At the r²SCAN level, tetragonal AuCuNi2 (P4/mmm, #123) shows a formation energy from the elements of 0.09 eV atom⁻¹.

According to PET-OMat-S (machine-learned potential), tetragonal Cd5S2Se2Te (I-4m2, #119) has a formation energy from the elements of -0.59 eV atom⁻¹.